Computed values

compound; space group; system; theory; N(E) within ~0.4 eV of EF [states/eV per atom]
Ti6CN5; P2/m; P substituting for N (site 3 of 3), 20% P; PBEsol; 0.417